Calculated properties

We ran DFT (PBEsol) on the band of the O-H stretch of weakly hydrogen-bonded OH bonded to Si (the lower in wavenumber of 2 such; 4 modes per cell) at the reacting site before the step O-H* + MoOCl4 → O-MoOCl3* + HCl on α-cristobalite SiO2(101) surface with 4.9 single silanol groups per nm² (1.6 nm² supercell) and found that its average length of the stretching bonds is 0.985 Å. We ran DFT (PBEsol) on the band of the antisymmetric N-H stretch of NH2 bonded to Ge (one mode per cell) at the reacting site after the step NH3(g) → NH2* + H* (at neighbouring atoms of two dimers in one row (bare Ge and bare Ge)) on clean Si(001)-2×1 (2.4 nm² cell) (remark: the product may have lower forms) and found that its average length of the stretching bonds is 1.025 Å.